First-principles data

Q: What does r2SCAN give for tin substituting for indium paired with tungsten substituting for indium in IGZO (P2/m, monoclinic) (ordered cations, on the In site with 6 O neighbours (mean 2.19 Å) and the In site with 6 O neighbours (mean 2.19 Å), spin 1 μB at q = +3 and 2 μB at q = +2, metastable configuration at q = +3) (remark: the pair isn't bound at some charges; such energies were too low in their lab check)?
A: The vertical photoionization energy (electron release from charge +2) is 1.26 eV and the vertical emission energy if radiative (hole capture at charge +2) is 0.53 eV.

Q: What does r2SCAN give for Al on Si's site at the C core of the 30° Shockley partial in SiC (F-43m) (Burgers vector 1/6⟨112⟩, line along ⟨110⟩, glide plane (111), core structure: glide set, with its core atoms paired along the line, one defect per 12.3 Å of line)?
A: The distance from Al to its nearest atom (at the core, charge -1) is 1.95 Å, the Löwdin charge of Al (at the core, charge -1) is 0.81 e, the distance of its best site from the core's centre (charge -1) is 2.7 Å and the excess Voronoi volume of its best site in the clean core (charge -1) is 6.4 %.

Task: estimate the G₀W₀@r2SCAN + r2SCAN relaxation energies result for interstitial P in Si2CN4 (Aea2) (remark: a lower state may be missing; the host's gap may be too narrow; not converged with the cell's size; not checked against measurements).
Answer: transition level above valence band (+1/0) 2.89 eV and transition level above valence band (0/-1) 3.34 eV

Task: estimate the PBEsol on r2SCAN geometries result for In_i in amorphous Cu₅₀Zr₅₀ (relaxed from the largest voids, site-averaged) (remark: the same calculation in r2SCAN missed its lab check; a learned potential made the glass; some hops don't start from their lowest state; some hops end in hardly any well; single hops understate the barrier to diffusion).
Answer: barrier of the easiest single hop 0.73 eV

Q: What does r2SCAN+rVV10 give for the etch step *In + *OH + HF(g) + HF(g) → *In-F + HF(g) + H2O(g) (HF turning OH into H2O, with a second HF as the proton's relay) on hydroxylated bixbyite In2O3(111), with 3.4 bridging OH per nm² (1.78 nm² cell)?
A: The change in the cell's outward dipole (after the step, with any gaseous product gone, from the surface before the step) is -0.24 e Å.

Task: estimate the LDA result for B1-phase Al₀.₇₅Sc₀.₂₅N with Zn occupying 4.17% and Si occupying 4.17% of cation sites (relaxed lattice parameters and positions (zero stress), one Al₃₂Sc₁₂Si₂Zn₂N₄₈ SQS, no configurational averaging) (remark: not checked against measurements).
Answer: lattice constant a 4.139 Å

Task: estimate the RPBE//rev-vdW-DF2 result for the reaction Co(tmeda)Cl2* + H* → Co(tmeda)Cl* + HCl* on Co(0001) (tmeda: tetramethylethylenediamine) (remark: this method puts whole depositions too far uphill; a bond is so stretched that an adsorbate may be little more than its pieces; a pose with a barely broken bond is lower).
Answer: reaction energy (each species adsorbed separately) 1.55 eV

Task: estimate the r2SCAN with a full core hole result for an O atom (neighbours Ga at 1.80 Å (which has 4 O), Ga at 1.89 Å (3 O), Zn at 1.94 Å (4 O); 3.0 Å from the defect) at an O vacancy (charge 0; the missing O was bonded to 1 In, 1 Ga and 1 Zn; nearest metals Zn at 1.5 Å, Ga at 1.7 Å, In at 2.5 Å, In at 3.1 Å and Ga at 3.4 Å) in amorphous In-Ga-Zn oxide (In:Ga:Zn = 3:2:1) (1 eV broadening, energy scale calibrated to ZnO's measured peak) (remark: not checked against measurements; a learned potential made the glass).
Answer: peak cross-section of the O K-edge absorption (1st of 2 peaks) 1.01 Mb and peak cross-section of the O K-edge absorption (2nd of 2 peaks) 0.95 Mb

Q: What does r2SCAN with semicore states give for an O atom (bonded to 2 In, 1 Ga and 1 Zn at 1.85 to 2.39 Å) in amorphous In-Ga-Zn oxide (In:Ga:Zn = 1:2:1) (defect-free, quenched sample 5) (remark: such values missed their lab check; a learned potential made the glass)?
A: The quadrupole coupling C_Q of ¹⁷O is 3.99 MHz.

Q: What does HSE06 give for a V_O–H pair near the Al₂SiO₅/GaN(0001) heterointerface (0.8 Å inside the a-Al₂SiO₅ layer, measured from interface 1 with the Ga-face (0001) of GaN) (remark: one site in one model; the passivant doesn't stay bonded at the defect)?
A: The net spin moment (charge state +2) is 1 μB, the length of the H atom's shortest bond, to O (charge state +2) is 0.983 Å, the intrinsic atomic orbital (IAO) charge of the H atom (charge state +2) is 0.38 e and the largest Hirshfeld spin of one atom, on Ga (charge state +2) is 0.46 μB.

Task: estimate the HSE06 result for carbon substituting for aluminum paired with zirconium substituting for aluminum in α-alumina (R-3c, rhombohedral) (charge -1, spin 1/2, about C1 symmetry, nucleus: C with 1 O at 1.28 Å and 1 Zr at 2.24 Å, part of the defect and with the most spin) (remark: this charge is never the stable one).
Answer: isotropic ¹³C hyperfine coupling a 189 MHz, axial ¹³C hyperfine coupling b (A∥ = a + 2b) 79.7 MHz, net spin on the atom (in its Voronoi cell) 0.689 electrons, net s spin on the atom (in its PAW sphere) 0.038 electrons and net p spin on the atom (in its PAW sphere) 0.394 electrons

Q: What does PBEsol ΔSCF on r2SCAN+rVV10 geometries give for a surface N atom (bonded to H and Si, and to Si of the adsorbate; donating an H bond to N; 0.1 Å above the adsorbate-free surface's top heavy atom) beside the adsorbed product of the step N-SiH(NMe2)2* + H → N-Si(NMe2)2* + H2 (earlier: SiH(NMe2)3 binds at N-H and loses NMe2 as HNMe2) on β-Si₃N₄(0001) (6.0 NH₂/nm², 6.0 NH/nm²) (areal coverage of 0.67 per square nanometer) (remark: its lab check passed, but had no case like this; the product may have lower forms)?
A: The core-level N 1s binding energy (from the vacuum level of the adsorbate-free surface, calibrated to one measured line) is 401.43 eV and the core-level N 1s binding-energy shift (relative to the substrate's own line) is 0.88 eV.